DFT results

- metallic rhodium (Fm-3m), substrate-free layer, 0.67 nm thick, parallel to the (110) plane, 5 atomic layers, with 9.8 O atoms/nm² adsorbed in an ordered layer on the top face, 300 K, current along [001]: PBEsol on rescaled r2SCAN geometries (remark: not checked against measurements; functionals differ widely on its moments) Sharvin conductance per unit width 8.89 G₀/nm, area-specific ballistic conductance G_bal/A 1.03 ×10¹⁵ S/m², ballistic conductance per unit area relative to bulk 0.431, conductivity relative to bulk at the same constant relaxation time 0.135, ballistic conductance relative to the clean film along the same crystal direction 0.654
- N on O's site in amorphous In-Zn oxide (In:Zn = 1:1), at an O site originally bonded to In at 2.08 Å, In at 2.12 Å, In at 2.15 Å, Fermi level at the conduction band minimum, against ½N2 and ½O2: r²SCAN (remark: a learned potential made the glass; not checked against measurements, and a related check on crystals missed; a single hole may be bound too weakly; one site in one model; may include the glass's own relaxation) charged-state formation energy (q = 0) 4.45 eV
- beta-trisilicon tetranitride (P6_3/m), C substituting for Si (C_Si), charge -2: r²SCAN (remark: such values missed their lab check; the frozen core may make Si's shifts 10 to 20% too large) Si 2p EB(defective) − EB(pristine) in the initial-state picture for an atom 1.9 Å from the defect centre -1.70 eV, Si 2p EB(defective) − EB(pristine) in the initial-state picture for an atom 2.5 Å from the defect centre -1.13 eV, Si 2p EB(defective) − EB(pristine) in the initial-state picture for an atom 2.6 Å from the defect centre -0.86 eV, Si 2p EB(defective) − EB(pristine) in the initial-state picture for an atom 2.9 Å from the defect centre -0.76 eV, initial-state Si 2p BE shift vs. pristine bulk (one atom at 3.1 Å from the defect center, lower-valued of 2 distinct environments there) -1.10 eV, initial-state chemical shift of the silicon 2p binding energy, referenced to the perfect lattice, for the atom with the higher value of 2 distinct kinds lying 3.1 Å from the centre of the defect -0.69 eV
- 4H-SiC (P63mc), N on C's site next to a vacancy of Si, 4H polytype, charge 0, spin 3/2, on the hexagonal site of C and the quasi-cubic site of Si, about Cs symmetry, nucleus: C with 4 Si at 1.88 to 1.90 Å, 2.92 Å from the atom with the most spin, mean of 3 alike: HSE (remark: a state with opposed spins is lower; not HSE06's ground state) ¹³C Fermi contact term a 7.05 MHz, b(¹³C) (where A∥ = a + 2b) 1.64 MHz, spin density integrated over the atom's Voronoi cell 0.044 electrons, site-projected net spin of s character (PAW sphere) 0.004 electrons, PAW-sphere p spin population of the atom 0.025 electrons
- clean Si(100)-p(2×2) with buckled dimers, etch step (*Si)2(*SiF)SiF → the surface without it + SiF2(g) (SiF2 leaving, with its neighbour's F; once the site has reacted with 1 F2), 1.18 nm² cell: r2SCAN+rVV10 (remark: this method missed its lab check on desorption; for the first to leave a perfect terrace; other bonds change too) ΔE to the separated products 4.77 eV
- aqueous-phase reaction of OH⁻ with the hydrogen-terminated Si9 cluster of Si(100) that cleaves the SiH-Si bond under the surface dimer, 3 further explicit waters, etchant at 1 mol/L, associative path: PBE0-D3(BJ)/SMD//B3LYP-D4 (remark: this method missed its lab check) ΔGRC relative to isolated reactants (T = 25 °C) 32.9 kJ/mol, ΔG_TS1 relative to the sum of the isolated reactants (Si–O bond making, T = 25 °C) 54.3 kJ/mol, ΔG for forming the first intermediate, an adduct, from the separate reactants at 25 °C 35.5 kJ/mol, Gibbs free energy of TS2 (Si–Si bond cleavage) relative to the separated reactants at 25 °C 54.0 kJ/mol, free energy of intermediate 2, with the bond cleaved and a new group on the centre, relative to the isolated reactants at 25 °C 35.8 kJ/mol, Gibbs free energy change at 25 °C from the isolated reactants to the third transition state (transfer of hydrogen) 37.9 kJ/mol
- amorphous In-Ga-O with In:Ga = 2:1, O atom (neighbours Ga at 1.90 Å (which has 5 O), Ga at 1.99 Å (4 O), In at 2.13 Å (6 O), In at 2.43 Å (6 O); 2.79 Å from the defect) at an O vacancy (charge +2; the missing O was bonded to 1 In and 2 Ga; nearest metals Ga at 2.3 Å, Ga at 2.4 Å, In at 2.4 Å, Ga at 3.1 Å and Ga at 3.1 Å): HSE06 ΔSCF on r2SCAN geometries (remark: not checked against measurements; a learned potential made the glass; the structure isn't a minimum in HSE06; includes a lasting rearrangement of the glass; without the cell's charged background, about 0.2 eV higher per unit of positive charge) O 1s core-level shift (CLS) from the mean O binding energy in the pristine film 0.58 eV
- IGZO (R3m), B substituting for Ga (B_Ga), ordered model, charge +2, B relaxed off the site, no free-carrier scattering, 1e20 defects/cm³, averaged over directions: PBEsol (partly with r2SCAN force constants) + T-matrix and Boltzmann transport (remark: the same calculation in r2SCAN missed its lab check on dopants that give free carriers; the defect's scattering is probably a little low; the real, disordered material conducts heat much less well; probably a little high, from the phonon mesh) lattice thermal conductivity reduction at 300 K 32 %, additional thermal resistivity at 300 K 20 m K/kW
- oxidation of the Si–Si bond in the silicon cluster model SiH(SiH3)(OH)-SiH3 by HO2⁻ in aqueous solution, 3 further explicit waters, etchant at 1 mol/L, multistep oxidation: ωB97M-V/SMD//B3LYP-D4 (remark: this method missed its lab check; the change with temperature is unreliable) largest free energy barrier at 80 °C measured from the reactants or any preceding minimum 30.1 kJ/mol, log10 of the per-bond transition state theory rate in s⁻¹ at 80 °C in 1 M etchant 8.4
- ruthenium monoaluminide (501) (Pm-3m), unreconstructed, vicinal to Al-ended (100), lowest-energy edge termination in PBEsol at midway chemical potentials, whose least coordinated atom is Al with 6 neighbours, with 0.5 more Al atoms per period than the crystal and its terraces would have: r2SCAN+rVV10 on rescaled PBEsol geometries (remark: not checked against measurements) surface energy per unit area (chemical potentials midway between the pure elements' limits) 1.87 J m-2
- nickel disilicide (Fm-3m), vacant Si site (Va_Si): RPBE + defect scattering theory (remark: not checked against measurements; the real crystal may never be dilute in its defects) Δρ0/c in the dilute limit 11.7 μΩ cm per at.%
- pre-reactive complex for WCl5 + SiH(OSiH3)3 → W(Si(OSiH3)3)Cl4 + HCl (gas phase), doublet; second reactant: a molecular model of a hydride; surface modeled: silica: ωB97X-D3(BJ) entropy relative to the separated reactants at 298 K and 1 bar -199.2 J/(mol K), additional inter-reactant W–O bond distance 2.22 Å, Mayer bond index of the additional W–O bond joining the two reactants 0.31, Hirshfeld partial charge summed over the first reactant's atoms -0.04 e, net spin population on the first reactant fragment 0.97
- CH3 adlayer on Si-terminated CoSi2(111), 1.12 nm² cell: optB88-vdW//rev-vdW-DF2 (remark: not checked against measurements; the surface itself rearranges; the thin slab's top layer has slid) average chemisorption or physisorption energy per adsorbate at 8.1 per nm², negative if bound -2.45 eV, average chemisorption or physisorption energy per adsorbate at 9.0 per nm², negative if bound -2.24 eV, average chemisorption or physisorption energy per adsorbate at 9.9 per nm², negative if bound -2.07 eV
- *SiCl3N(CH3)2 → *SiCl2N(CH3)2 + *Cl on the Co/Si-terminated CoSi(100) facet: rev-vdW-DF2 (remark: this method missed its lab check; DFT didn't follow the whole path) transition-state level on the energy profile, with the gas-phase reactant as zero -0.78 eV
- a free-standing (100) film of 8 cation layers cut from tetragonal (P42/nmc) ZrO2, indexed on a 3.6 × 3.6 × 5.2 Å cell, with 3 NH3 taken up on each face per 37 Å² cell: r2SCAN+rVV10 (remark: not checked against measurements) mean cation q_Bader (cation layer 1 from the surface, two-face average) 2.65 e, mean cation q_Bader (cation layer 2 from the surface, two-face average) 2.69 e, mean cation q_Bader (cation layer 3 from the surface, two-face average) 2.68 e, mean cation q_Bader (cation layer 4 from the surface, two-face average) 2.69 e
- overall reaction MoF5(g) + (13/2) SiHCl3(g) = MoSi2(s) + (13/4) SiCl4(g) + (5/4) SiF4(g) + (13/2) HCl(g): rev-vdW-DF2 (remark: this method missed its lab check, putting depositions too far uphill) reaction energy without zero-point or thermal corrections -2.17 eV, reaction free energy at 200 °C with each gas at 1 bar -3.74 eV, reaction free energy at 300 °C with each gas at 1 bar -4.05 eV, reaction free energy at 400 °C with each gas at 1 bar -4.36 eV
- AlMeCl2 adsorbed on bare α-Al2O3(0001), coverage 0.73 per nm², intact: ωB97M-V//r2SCAN+rVV10 (remark: not checked against measurements; counts from the monomer, though the vapour can be largely dimers) adsorbate binding energy Eb (more negative = stronger binding) -4.97 eV
- the aqueous cleavage of the Ge-S bond of GeH2(OH)-SGeH3 (a cluster model of GeS2) by HF, 3 further explicit waters, etchant at 1 mol/L, associative path: LC-ωPBE-D3(BJ)/SMD//B3LYP-D4 (remark: this method missed its lab check; the change with temperature is unreliable) log10 of the per-bond transition state theory rate in s⁻¹ at 80 °C in 1 M etchant 0.9
- amorphous HfO2 with 6.7 OH per nm², O atom (in CO2; bonded to C; accepting an H bond from O) of reacted CO2 (turned into CHO3 (with OH from the slab, on Hf)), coverage 0.84 per nm²: r2SCAN on r2SCAN+rVV10 geometries (remark: one small patch, and a learned potential made the glass; other products may be lower) initial-state Bader charge of O (no core hole) -1.25 e, atoms-in-molecules (AIM) charge on O with the core vacancy present and its charge counted -0.70 e, extra electrons in the adsorbate's Bader volumes with the core hole relative to the ground state (overestimate of charge transfer) 0.32
- Al(CH3)F2/Ru(0001): detailed balance with unit sticking on optB88-vdW//rev-vdW-DF2 (remark: the same calculation in rev-vdW-DF2 missed its lab check on binding energies; some starts fell apart, so it may be short-lived) log10 of the thermal desorption rate constant k_des in s⁻¹ at 200 °C 2.2, log10 of the thermal desorption rate constant k_des in s⁻¹ at 300 °C 4.8, log10 of the thermal desorption rate constant k_des in s⁻¹ at 400 °C 6.5
- Ti at the coincidence interface of Rh(111) with Si-terminated 3C-SiC(111), one solute atom per 0.75 nm², matched at 4:3 surface cells, rotated by 30°, SiC strained by 0.7% and 0.7%: GGA-PBEsol (remark: the same calculation in r2SCAN missed its lab check; an idealized interface, with no sites tried inside the SiC; the conductor would break within itself first; includes a transfer of charge that parted faces wouldn't have) Rice-Wang change in work of separation per solute atom, solute on the SiC fracture surface (negative if embrittling) 2.26 eV
- free pair of neutral niobium and tin atoms, lowest electronic state found, relative to the separate atoms: scalar-relativistic LDA (remark: not checked against measurements) pair potential V(r) at r = 0.35 Å 8142.1 eV, pair potential V(r) at r = 0.4 Å 5582.7 eV, pair potential V(r) at r = 0.45 Å 3978.6 eV, pair potential V(r) at r = 0.5 Å 2942.7 eV, pair potential V(r) at r = 0.6 Å 1694.6 eV, pair potential V(r) at r = 0.7 Å 994.3 eV
- proton bound to O at the 180° domain wall on (100) in tetragonal BaTiO3, with a and b clamped to SrTiO3, charge +1, defect at (0.5, 0.5, 0) of the non-polar parent's cell, one defect per 65 Å² of wall, wall moving held flat: LDA on r2SCAN+rVV10 geometries (remark: not checked against measurements; may not be converged with the cell's length) ΔE‡ for motion of the undefected domain wall, same area of wall 0.350 eV
- the aqueous cleavage of the Si-N bond of Si(NH2)2(OH)-NHSiH3 (a cluster model of silicon nitride) by H3PO4 with H3O⁺, 3 further explicit waters, etchant at 1 mol/L, its parts already together, associative path: PBE0-D3(BJ)/SMD//B3LYP-D4 (remark: this method missed its lab check; the change with temperature is unreliable; probably overstates the barrier, as another protonated group would leave first; ωB97M-V's Si-N barriers are far below those from measured etch rates) log10 of the reaction rate per bond in 1/s from the Eyring equation at 80 °C with the preassociated etchant complex at 1 M 5.6, log10 of the reaction rate per bond in 1/s from the Eyring equation at 160 °C with the preassociated etchant complex at 1 M 7.2